DFT results

ZrSSe (S-Zr-Se upward) on SnS2, AbC AcB stacked heterobilayer, stacking order: bottom → top, anions: uppercase, in-plane lattices: strained to match by HSE06-D3(BJ) on r²SCAN+rVV10 geometries (remark: not checked against measurements) -> electrostatic potential offset between vacuum plateaus (top minus bottom) -8.7 mV
AbbA/AcB-stacked SnSSe over GaSe (S, Sn and Se planes from the bottom up), stacking order: bottom → top, anions: uppercase, in-plane lattices: strained to match by optB86b-vdW (remark: not checked against measurements) -> electrostatic potential offset between vacuum plateaus (top minus bottom) 288.8 mV